First-principles data

Al2As3In4Sb3 (No. 156), same cell size and shape as In4Al2P3Sb3 by vdW-DF2 -> theoretical bandgap 0.00 eV
GaN3Sc2 (No. 47), same cell size and shape as Sc2InN3 by HSE06 -> theoretical bandgap 1.64 eV
Sr2AsBr (R-3m) by LDA -> theoretical bandgap 1.12 eV
AuBaGa2Zn (No. 44) by HSE06 -> theoretical bandgap 0.00 eV